SrCa2Cd2 [P4/mbm] | r²SCAN | enthalpy of formation -0.3 eV/atom
zircon-type CaCrO4 | r²SCAN | enthalpy of formation -2.5 eV/atom; vs experiment: formation enthalpy = -1379 kJ/mol (tetragonal)
TlBi [Pm-3m] | r²SCAN | enthalpy of formation 0.1 eV/atom
TaNbS [P4/nmm] | r²SCAN | enthalpy of formation -0.8 eV/atom